AlCu$_5$Pt$_4$(100) surface in P$\bar{1}$, No. 2, 8.4 Å film by WC → density of states within about 0.2 eV of the Fermi level 0.403 states/eV per atom
Tl$_3$Yb(111) surface in Pm$\bar{3}$m, No. 221, 10.9 Å film by HSE06 (remark: doubtful: it includes the strain energy of another functional's geometry) → surface energy 0.44 J/m²
Zr2S3Se in Pmn21, sheet, 1 layer by HSE06+D3 → electron affinity 5.10 eV
NiRuWSi$_3$ in R3m, No. 160 by MACE-MPA-0 (machine-learned potential) → volume 15.0 Å³ per atom
Zr$_6$NO in P$\bar{3}$1c, No. 163, substitutional boron on the oxygen site (BO), 1 in 4 by LDA (remark: doubtful: it includes the strain energy of another functional's geometry) → substitution energy 6.10 eV
Cr9Li2Si16 in C2, middle pair by GAM (remark: doubtful: it includes the strain energy of another functional's geometry) → interaction energy of the pair (negative for attraction) 0.194 eV
Yb$_2$O$_2$S (ytterbium oxysulfide) in P$\bar{3}$m1, No. 164, neutral ytterbium-site vacancy (VYb), 30-atom cell by GAM → density of states within about 0.4 eV of the Fermi level 0.577 states/eV per atom
Co$_7$PtSi$_3$Ge in Pm, No. 6, neutral interstitial boron atom (B$_\text{i}$), 24-atom cell by r2SCAN → density of states within about 0.4 eV of the Fermi level 0.514 states/eV per atom, spin polarisation near the Fermi level -21.34 %, net spin moment of the cell 8.777 μB, largest spin moment on one atom 1.165 μB